Calculated properties

At the r2SCAN level, Zn_Nb in ilmenite lithium niobate (12.5% Zn) shows a lattice constant a of 5.212 Å, a lattice constant c of 14.10 Å, a mean distance from the doped site to its 6 nearest neighbours of 2.005 Å and a change in volume per atom of -0.707 %.
According to TM, TiZrAs₂Te₂(1 0 0) surface (space group Imm2, #44) (7.2 Å film) has a work function of 4.54 eV.
At the BLYP level, VScP₂O₈ (space group C2/m, #12) shows a largest spin moment on one atom of 1.841 μB.
According to HSE03, the (010) surface of Pb4SnSTe4 (space group Cm) (9.1 Å film) has an ionization energy of 4.84 eV.
According to r2SCAN, CrTa₃ (space group P4/mmm, #123) has a bulk modulus of 210 GPa.
At the r2SCAN level, the (110) surface of IrNi3CuAl5 (space group P4mm) (8.2 Å film) shows a mean distance to the nearest neighbour of 2.458 Å, a distance between the film's outermost nuclei of 6.608 Å and a shortest distance between two atoms of 2.371 Å.
According to TASK, O_N (site 2 of 3) in CrMg₃N₄ (space group Pmn2₁, #31) (1 in 16) has a net spin moment of the cell of 0.996 μB and a largest spin moment on one atom of 1.079 μB.
At the PET-OMat-S (machine-learned potential) level, Pd_Au in L12 Cu₃Au (space group Pm3̄m, #221) (1 in 8) shows a substitution energy of -0.28 eV.
According to PBEsol, Ag substituting for Ir in Hf2Ir (space group I4/mcm) (12.5% Ag) has a density of states within about 0.4 eV of the Fermi level of 1.040 states/eV per atom.
At the PBEsol level, Al₄Ga₃MgSr₂ (space group C222, #21) shows a density of states within about 0.4 eV of the Fermi level of 0.285 states/eV per atom.
At the TM level, L12 Cu₃Pd shows a density of states within about 0.4 eV of the Fermi level of 0.392 states/eV per atom.
According to SevenNet-l3i5 (machine-learned potential), PdNb₂Si₂(1 0 0) surface (space group P4/mbm, #127) (12.8 Å film) has a surface energy of 1.84 J/m².